DFT results

At the HSE06 (relaxed in HSE06) + transition-state theory with r²SCAN prefactors level, H_i in a melt-quenched a-InGaZnO₄ model, dT/dt = -270 K/ps during the quench (remark: a learned potential made the glass; the activation energy is too high, to judge by measurements) shows a standard deviation over samples of the activation energy of the defect's diffusivity at charge +1, 100 to 400 °C of 0.21 eV.